DFT results

Sn2Nb2O7 in C2/m
functional: evGW0@r²SCAN
calculated minimum direct energy gap: 3.393 eV

Nb2InB2 in Cmmm
functional: PBEsol
lowest Γ-point phonon frequency excluding acoustic modes (imaginary reported as negative): 94.83 cm⁻¹
EPC constant λ: 0.765
average distance an electron travels between collisions at room temperature: 3.467 nm

B5N3PAs in Imm2
functional: PBEsol
remark: doubtful: the gap is so narrow that the bands may be inverted
directional harmonic mean hole mass ⟨1/mh*⟩⁻¹: 0.234 m_e

In3Al2As3Sb2 in R3m, +1.5% biaxial strain in the (10-10) plane
functional: r2SCAN
unit cell dimension a: 4.313 Å
c: 54.01 Å
ρ: 4.902 g cm⁻³
average nearest-neighbor distance ⟨dNN⟩: 2.618 Å
min. As–1NN distance: 2.477 Å
distance from arsenic to the furthest atom in its first coordination sphere: 2.687 Å

Ca2RhAgGa in Imm2
functional: AM05
remark: doubtful: it includes the strain energy of another functional's geometry
heat of formation: -0.45 eV/atom

Al3AsSb2 in P63mc
functional: vdW-DF3-opt1
remark: doubtful: the gap is so narrow that the bands may be inverted
electron effective mass m*: 0.09 m_e

Au3Zn2Al in Cmmm, at 5 GPa
functional: HSE06
calculated band gap: 0.00 eV

VGaRu2 in P4/mmm
functional: MACE-MPA-0 (machine-learned potential)
lowest Γ-point phonon frequency excluding acoustic modes (imaginary reported as negative): 61.51 cm⁻¹

Ca2MgO3 in P-3m1
functional: PBEsol+D3(BJ)
mean atomic volume: 11.9 Å^3/atom

MgZn5O6 in P-3m1, at 3 GPa
functional: r2SCAN
lowest Γ-point phonon frequency excluding acoustic modes (imaginary reported as negative): 70.95 cm⁻¹
direction-averaged optical dielectric constant: 4.359
directionally averaged long-wavelength refractive index: 2.088
birefringence (ne − no): -0.018

AgHg2AlS4 in I-42m
functional: r2SCAN
unit cell dimension a: 5.836 Å
c: 11.06 Å
ρ: 5.858 g cm⁻³
average nearest-neighbor distance ⟨dNN⟩: 2.377 Å

V2Te in P4/nmm, on the lattice of Ta2Te
functional: HSE06+D3(BJ)
calculated band gap: 0.00 eV